zincite (ZnO), vacancy-magnesium pair (VZn–MgZn), charge -1, spin 1/2, about Cs symmetry, nucleus: Mg with 4 O at 1.88 to 1.98 Å, part of the defect, 3.36 Å from the atom with the most spin / PBEsol on HSE06 geometries / ²⁵Mg NQCC -6.25 MHz / atomic spin population (Voronoi partitioning) 0.000 electrons
α-cristobalite SiO$_{2}$(101) slab bearing 4.9 single silanols (≡Si-OH) per square nanometer of surface, band of the O-H stretch of OH bonded to Hf and Si (one mode per cell) at the reacting site after the step O-HfCl3* + H2O → O-HfCl2(OH)* + HCl (earlier: HfCl4 binds at O-H and loses Cl as HCl), 1.6 nm² supercell / r²SCAN+rVV10 (remark: not checked against measurements; the product may have lower forms) / integrated IR absorption intensity per cell, polarised along the surface normal 6.1 km/mol
amorphous In-Ga-Zn oxide (In:Ga:Zn = 1:3:6), O atom (bonded to 1 Ga and 2 Zn; to 1 In, 1 Ga and 2 Zn without the defect; 3.74 Å from the defect) at interstitial H (charge -1; as a hydroxyl; nearest metals Ga at 2.4 Å, Zn at 2.6 Å, In at 2.7 Å, In at 2.7 Å and Zn at 3.0 Å) / HSE06 on r²SCAN geometries (remark: such values missed their lab check; a learned potential made the glass; metals trap two of the electrons, and in HSE06 such forms are almost never as stable as charge +1) / ¹⁷O quadrupolar coupling constant C_Q 5.37 MHz
indium gallium zinc oxide (InGaZnO$_{4}$) in P2/m, silicon-magnesium pair (SiGa–MgZn), Ga and Zn ordered in rows, charge +1, C1 symmetry, local vibrational mode: the 2nd highest of 4 / RPBE at r²SCAN's lattice (remark: its lab check passed, but had no case like this) / harmonic wavenumber 836 cm⁻¹
Si in Fd-3m, recoiling Si atom, bonded to 4 Si, 144-atom cell at 0 K, kicked along [0.72 1 0.27], 24° from pointing at a bonded neighbour, on a line that passes 1.0 Å from the Si atom 2.1 Å ahead, one trajectory after a recoil of 20.6 eV / r²SCAN molecular dynamics / time of maximum potential energy 100.5 fs / PKA displacement at the potential energy maximum 2.67 Å / Si–Si distance of closest approach in the simulation cell 1.63 Å
reaction cyclo[C(CH(CH3)2)CHCH2C(CH3)CHCH]* → cymene* + H* on Ru(10-15), cymene: p-cymene / rev-vdW-DF2 (remark: not checked against measurements) / reaction energy for separately adsorbed reactants and products -0.49 eV
Mo(PF$_{3}$)$_{2}$(a) → Mo(PF$_{3}$)(a) + PF$_{3}$(a) on the molybdenum (110) surface / RPBE//rev-vdW-DF2 (remark: only an estimate, as no saddle converged) / barrier height from the adsorbed reactant to the transition state 0.42 eV
clean TiN(100), N atom (bonded to O, and to Ti of the surface) of intact adsorbed NO, surface concentration Γ = 0.86 nm⁻² / PBEsol ΔSCF on r²SCAN+rVV10 geometries (remark: not checked against measurements) / N 1s chemical shift from nitrogen bonded to 3 H in the free NH$_{3}$ molecule, vacuum-referenced by adding the adsorbate-free surface's work function -5.31 eV
an isolated pair of neutral Zn and I atoms, lowest electronic state found, classical scattering by the repulsive part of the potential, by centre-of-mass energy / scalar-relativistic ωB97M-V (remark: not checked against measurements) / momentum-transport cross section for collisions at 100 eV 4.52 Å² / momentum-transport cross section for collisions at 300 eV 2.89 Å² / momentum-transport cross section for collisions at 1000 eV 1.62 Å² / momentum-transport cross section for collisions at 3000 eV 0.849 Å²
aniline adsorbed on hydroxylated α-Al2O3(0001), with 15.3 bridging OH per nm², associative (non-dissociative) adsorption at 0.73 nm⁻² / RPBE-D3//r²SCAN+rVV10 (remark: not checked against measurements) / adsorption energy, negative when adsorption is favourable -0.74 eV
clean Si(001)-2×1, strained by −3.0% in its plane, neutral C atom on Si's site, 2.22 nm² surface cell / HSE06-D3(BJ)//r²SCAN+rVV10 (remark: its k-points omit Γ, so the gap may be too wide) / calculated gap of the thin slab with its surface states (with C in the top atomic layer) 1.02 eV / highest occupied level of the slab (with C in the top atomic layer, relative to vacuum) -5.39 eV / lowest unoccupied level of the slab (with C in the top atomic layer, relative to vacuum) -4.38 eV / calculated gap of the thin slab with its surface states (with C in the second atomic layer) 1.04 eV / highest occupied level of the slab (with C in the second atomic layer, relative to vacuum) -5.46 eV / lowest unoccupied level of the slab (with C in the second atomic layer, relative to vacuum) -4.42 eV
gaseous MgCl(OEt), name: chloro(ethoxo)magnesium / ωB97M-V//ωB97X-D3(BJ) / O 2p contribution to the hole orbital after ionisation without geometry relaxation 71 % / H 1s contribution to the hole orbital after ionisation without geometry relaxation 18 % / C 2p contribution to the hole orbital after ionisation without geometry relaxation 7 % / hole-orbital RMS radius (vertical ionisation) 1.4 Å